Compound	Case	Functional	Remark	Result
amorphous HfO$_2$ with 6.7 OH/nm²	reaction O-H* + HfCl4 → O-HfCl3* + HCl at a full inhibitor layer of hexafluoroacetylacetone (enol) (bound by Hhfac + OH* → C5HO2F6* + H2O; 2.5 per nm²), less one molecule per cell,, 1.19 nm² periodic slab, gas held at 10 Pa	transition-state theory on ωB97M-V//r2SCAN+rVV10	not checked against measurements; one patch of a glass that a learned potential made; the reference layer relaxed to a lower form; with estimated vibrations	activation energy for reaction out of the adsorbed state from the Arrhenius equation at 250 °C 0.80 eV; log k (base 10, k in s⁻¹) for the surface reaction from the adsorbed state at 250 °C 5.4; log10(k_−1/s⁻¹) for the reverse step at 250 °C 10.4; E$_a$ for desorption of the gaseous product (Arrhenius, 250 °C) 0.50 eV; log10 of the desorption rate constant of the gaseous product in s⁻¹ at 250 °C 9.4; lg of the reactive collision probability at the surface at 250 °C 0.0
bare Cu(111) slab	reaction RuO4 → RuO3* + O* at a full inhibitor layer of butyl(dimethylamino)dimethylsilane (bound by SiMe2(nBu)(NMe2) → SiC8H20N* + ½ H2; 1.3 per nm²), less one molecule per cell,, 1.48 nm² periodic slab, gas held at 10 Pa	transition-state theory on r2SCAN+rVV10	not checked against measurements; with estimated vibrations	activation energy for reaction out of the adsorbed state from the Arrhenius equation at 250 °C 0.81 eV; log10 of the frequency factor for reaction of the adsorbed molecule in s⁻¹ at 250 °C 13.2; log k (base 10, k in s⁻¹) for the surface reaction from the adsorbed state at 250 °C 5.4; log10(k_−1/s⁻¹) for the reverse step at 250 °C 8.0; log10 of forward reaction events per site per second at 250 °C, disregarding the reverse reaction 4.2
bare W(110) slab	reaction Hf(NMe2)4 → C8H23HfN4* + H* (by C-H scission; Hf(NMe2)4 = tetrakis(dimethylamido)hafnium) at a full inhibitor layer of pentanenitrile (bound by BuCN → C5H8N* + ½ H2; 2.7 per nm²), less one molecule per cell,, 1.48 nm² periodic slab, gas held at 10 Pa	transition-state theory on r2SCAN+rVV10	not checked against measurements; an unconfirmed saddle; with estimated vibrations	activation energy for reaction out of the adsorbed state from the Arrhenius equation at 250 °C 0.33 eV; log10 of the frequency factor for reaction of the adsorbed molecule in s⁻¹ at 250 °C 8.5; log k (base 10, k in s⁻¹) for the surface reaction from the adsorbed state at 250 °C 5.3; lg of the reactive collision probability at the surface at 250 °C -4.7
TiN(111):F (one F in each N site of the next layer to grow)	reaction F* + HfCp(NMe2)3 → NMe2* + Hf(C5H5)F(NMe2)2 (HfCp(NMe2)3 = (cyclopentadienyl)tris(dimethylamido)hafnium), 0.93 nm² periodic slab, gas held at 10 Pa	transition-state theory on r2SCAN+rVV10	this method missed its lab check on sticking probabilities; a lower path may exist; a structure isn't fully relaxed; crowded by its periodic images	activation energy for reaction out of the adsorbed state from the Arrhenius equation at 250 °C 2.33 eV; log10 of the frequency factor for reaction of the adsorbed molecule in s⁻¹ at 250 °C 9.2; log k (base 10, k in s⁻¹) for the surface reaction from the adsorbed state at 250 °C -13.2; log10(k_−1/s⁻¹) for the reverse step at 250 °C -7.6; lg of the reactive collision probability at the surface at 250 °C -26.0
bare Ir(111) slab	reaction HfCl4 → HfCl3* + Cl* at a full inhibitor layer of aniline (bound by aniline → aniline*; 1.3 per nm²), less one molecule per cell,, 1.59 nm² periodic slab, gas held at 10 Pa	transition-state theory on optB88-vdW//r2SCAN+rVV10	not checked against measurements; with estimated vibrations	activation energy for reaction out of the adsorbed state from the Arrhenius equation at 250 °C 0.56 eV; log k (base 10, k in s⁻¹) for the surface reaction from the adsorbed state at 250 °C 7.7; log10(k_−1/s⁻¹) for the reverse step at 250 °C 10.5; log10 of forward reaction events per site per second at 250 °C, disregarding the reverse reaction 4.1
amorphous Al2O3 with 7.2 OH per nm²	reaction MoCl5 → MoCl4* + Cl* at a full inhibitor layer of (dimethylamino)dimethyl(3,3,3-trifluoropropyl)silane (bound by SiMe2(C2H4CF3)(NMe2) + H* → SiC5H10F3* + C2H7N; 1.8 per nm²), 1.11 nm² cell, gas at 10 Pa	transition-state theory on rev-vdW-DF2//r2SCAN+rVV10	not checked against measurements; an unconfirmed saddle; one patch of a glass that a learned potential made; other bonds change too; the slab has a lower form; with estimated vibrations	activation energy for reaction out of the adsorbed state from the Arrhenius equation at 400 °C 0.93 eV; log k (base 10, k in s⁻¹) for the surface reaction from the adsorbed state at 400 °C 6.3; log10 of forward reaction events per site per second at 400 °C, disregarding the reverse reaction -5.3
amorphous SiO2 with 4.1 OH per nm²	reaction O-H* + AlH3(NMe3) → O-AlH2(NMe3)* + H2 (AlH3(NMe3) = trihydrido(trimethylamine)aluminium), 1.45 nm² cell, gas at 10 Pa	transition-state theory on ωB97M-V//r2SCAN+rVV10	r2SCAN+rVV10 missed its lab check on sticking probabilities; one patch of a glass that a learned potential made; the slab has a lower form	activation energy for reaction out of the adsorbed state from the Arrhenius equation at 250 °C 0.47 eV; log k (base 10, k in s⁻¹) for the surface reaction from the adsorbed state at 250 °C 7.2; log10(k_−1/s⁻¹) for the reverse step at 250 °C -6.5; lg of the reactive collision probability at the surface at 250 °C -0.2
rutile SnO$_2$(110) terminated by 4.7 terminal and 4.7 bridging OH groups per nm²	reaction O-H* + MoCl5 → O-MoCl4* + HCl at a full inhibitor layer of (dimethylamino)trimethylsilane (bound by SiMe3(NMe2) + H* → SiC3H9* + C2H7N; 2.3 per nm²), 1.29 nm² periodic slab, gas held at 10 Pa	transition-state theory on r2SCAN+rVV10	not checked against measurements; a higher saddle may lie on the way; from a constrained structure, not a true saddle; sensitive to the slab's thickness; with estimated vibrations	activation energy for reaction out of the adsorbed state from the Arrhenius equation at 400 °C 1.75 eV; log10 of the frequency factor for reaction of the adsorbed molecule in s⁻¹ at 400 °C 12.1; log k (base 10, k in s⁻¹) for the surface reaction from the adsorbed state at 400 °C -1.0; lg of the reactive collision probability at the surface at 400 °C -15.7